Computed values

## Co2HfGe (P63/mmc)
r2SCAN results
calculated band gap: 0.00 eV

## tetragonal RhIr₃Si₂ (P4̄m2)
r2SCAN results
net magnetic moment μ: 0.00 μ_B/atom